{"compound": "missing O atom with F added, near the boundary of amorphous SiO₂ on amorphous InGaZnO₄", "system": "1.2 angstroms inside the InGaZnO₄ (amorphous) from interface 2", "method": "HSE06", "remark": "one site in one model; not checked against measurements", "E_bind of F (isolated-atom reference, positive = stable against loss of the atom), same charge +1 with and without the atom [eV]": 5.57, "Eb(F) at EF = EC of a-InGaZnO₄ (vs. free F atom, Eb > 0 means bound) [eV]": 4.73}